First-principles data

CuTaS2 (P6_3mc) by r2SCAN → calculated electronic band gap 0.00 eV
RbSrIrH6 (F-43m) by r2SCAN → highest nuclear quadrupole resonance frequency of hydrogen 0.061 MHz